Calculated properties

Ga$_2$Al$_3$N$_3$P$_2$ in #160, at 7.5 GPa / DFT (r2SCAN) / relative volume variation: -5.069 %
phi-AgIn$_2$, at 1 GPa / DFT (r2SCAN) / relative volume variation: -1.559 %